Simulation summary

Crystal & Symmetry & System & Theory & Remark & Result \\
\hline
sapphire (aluminum(III) oxide) & - & complex formed by an yttrium dopant on an aluminum site and a germanium dopant on an aluminum site, charge 0, spin 1/2, about C3 symmetry, nucleus: O with 4 Al at 1.83 to 1.99 Å, 4.19 Å from the atom with the most spin, mean of 3 alike & DD-PBE0 on HSE06 geometries & this charge is never the stable one & a$_{iso}$(¹⁷O) -5.16 MHz; ¹⁷O anisotropic HFCC A$_{aniso}$ (A∥ = A$_{iso}$ + 2A_aniso) -0.73 MHz; eQV_zz/h at the ¹⁷O nucleus 2.19 MHz; spin-up minus spin-down electron count in the atom's Voronoi cell 0.004 electrons \\
hafnium zirconate (HfZrO$_{4}$) & Pc & chromium dopant on a hafnium site, overall spin moment 2 μB when the defect charge is 0, 3 μB when it is -1 & DD-r²SCAN & such values missed their lab check & lattice relaxation energy in charge state 0, starting from the relaxed structure of charge state -1 1.17 eV; HR factor, q = 0, starting at the q = -1 geometry 26; effective mode energy in charge state 0, one-dimensional 0/-1 configuration coordinate 40 meV; lattice relaxation energy in charge state -1, starting from the relaxed structure of charge state 0 1.40 eV; HR factor, q = -1, starting at the q = 0 geometry 34; effective mode energy in charge state -1, one-dimensional 0/-1 configuration coordinate 37 meV \\
reaction Co(acac)3* → Co(CH3C(O)CHC(CH2)O)(acac)2* + H* on Co/Si-terminated CoSi(100) precovered with 20.5 Co per nm² & - & 1.56 nm² cell, acac: acetylacetonate & harmonic transition-state theory on RPBE//rev-vdW-DF2 & may include the slab's own magnetism; may be too fast, as any rise to the separated fragments isn't counted; the reactant is unbound in this method, so this means little & log₁₀ of the forward rate constant k$_{f}$ (s⁻¹) at 200 °C 12.4; log₁₀ of the forward rate constant k$_{f}$ (s⁻¹) at 300 °C 12.5; log₁₀ of the forward rate constant k$_{f}$ (s⁻¹) at 400 °C 12.6 \\
interstitial W in amorphous Si$_{4}$O$_{5}$N$_{2}$ & - & midgap Fermi level & HSE06 on r²SCAN geometries & not checked against measurements; a learned potential made the glass; no lower charge was tried & minimum-energy charge state q 0.00 e \\
amorphous In-Ga-Zn-O (In:Ga:Zn = 2:1:1) & - & O atom (bonded to 1 In, 1 Ga and 1 Zn; 3.36 Å from the defect) at an O vacancy (charge 0; the missing O was bonded to 1 In and 2 Ga; nearest metals In at 1.6 Å, Ga at 1.7 Å, Ga at 2.2 Å, Zn at 3.4 Å and Zn at 3.5 Å) & r²SCAN & not checked against measurements; a learned potential made the glass; with the core hole its sign may differ & O 1s BE shift (initial state only) vs. mean O BE of the defect-free film -0.31 eV; initial-state chemical shift of the O 1s XPS binding energy from the same atom's defect-free value -0.22 eV \\
3C-SiC & F-43m & interstitial Ni, charge +1, 1 unpaired electron, no free-carrier scattering, 1e20 defects/cm³ & HSE06 (partly with r²SCAN force constants) + T-matrix and Boltzmann transport & the same calculation in r2SCAN missed its lab check on dopants that give free carriers; the defect's scattering is probably a little low; leaves out scattering by the defect's spin or reorientation & average phonon-defect scattering rate at 2 THz 0.86 ns⁻¹; average phonon-defect scattering rate at 3 THz 12 ns⁻¹; average phonon-defect scattering rate at 4 THz 410 ns⁻¹; average phonon-defect scattering rate at 6 THz 72 ns⁻¹; average phonon-defect scattering rate at 8 THz 69 ns⁻¹; average phonon-defect scattering rate at 12 THz 89 ns⁻¹ \\
beta-trisilicon tetranitride & - & rhodium interstitial defect, roughly C_3h geometry, net charge -2, spin-1/2 state & DD-PBE0 on HSE06 geometries & this charge is never the stable one & total spin population on the N atoms 0.49 electrons; total spin population on the Rh atoms 0.26 electrons; total spin population on the Si atoms 0.25 electrons \\
wurtzite zinc monoxide & P6$_{3}$mc & complex formed by a tin dopant on a zinc site and a nitrogen dopant on an oxygen site, charge +1, Cs symmetry, local vibrational mode: the only one found about its light atoms, mainly a stretch of Sn-N & RPBE at r²SCAN's lattice & its lab check passed, but had no case like this & harmonic vibrational frequency 705 1/cm \\
Ga-Zn-O in the amorphous phase (Ga:Zn at. ratio 1:5) & - & Ga atom (neighbours O at 1.82, 1.84, 1.86 and 1.87 Å; nearest metal Zn at 2.87 Å), no defects, quench #7 & HSE06 ΔSCF on r²SCAN geometries & not checked against measurements; a learned potential made the glass & Ga 2p BE shift vs. mean Ga BE of the defect-free film 0.20 eV \\
pre-reaction complex of the gas-phase protolysis W(CH$_{3}$O)$_{2}$Br$_{3}$ + CH$_{3}$OH → W(CH$_{3}$O)$_{3}$Br$_{2}$ + HBr & - & multiplicity: doublet & PW6B95-D3(BJ)//ωB97X-D3(BJ) & not checked against measurements; strong spin-orbit coupling is left out & enthalpy relative to the separated reactants at 298 K -89.7 kJ mol⁻¹ \\
Br-substituted InGaZnO$_{4}$ (R3m, 6.25% of the O sublattice, 3.1×10²¹ cm⁻³) & - & Ga and Zn in different layers, q = 0 dopant with periodic images, nearest neighbors 1 Ga and 3 Zn, r2SCAN lattice of the undoped host, site point group 3m, no SOC & LAK on r²SCAN geometries & the same calculation in HSE06 missed its lab check; the structure may be peculiar to so small a cell & optical effective mass along the c axis (undoped host, rigid bands, same electron concentration) 0.960 mₑ; in-plane (⊥ c) electron optical mass for the rigid-band host at equal carrier concentration 0.555 mₑ \\
reaction Ni(acac)2* → Ni(acac)* + acac* on Al/Ni-terminated NiAl(110) precovered with 4.9 C2H5 per nm² & - & 1.64 nm² cell, acac: acetylacetonate & harmonic transition-state theory on optB88-vdW//rev-vdW-DF2 & the same calculation in rev-vdW-DF2 missed its lab check on clean surfaces' barriers; the layer rearranges into a higher form than its reference, and a lower one may exist; getting through the layer probably has a higher barrier; DFT didn't follow the whole path; may be too fast, as any rise to the separated fragments isn't counted & log₁₀ of the forward rate constant k$_{f}$ (s⁻¹) at 200 °C 9.3; log₁₀ of the forward rate constant k$_{f}$ (s⁻¹) at 300 °C 9.7; log₁₀ of the forward rate constant k$_{f}$ (s⁻¹) at 400 °C 10.1; log10 of the reactive sticking coefficient at 300 °C, neglecting site blocking by the layer -0.1 \\